First-principles data

[r²SCAN] (100)-oriented Ti₃CN₂ surface (No. 12), 4.5 Å thick layer: E_surf = 3.67 J m⁻²
[PET-OMAD-S+D3(BJ) (machine-learned potential)] ZrHf₂SSe₅ (No. 8): softest optical mode frequency at q = 0 (negative if unstable) = 56.98 cm-1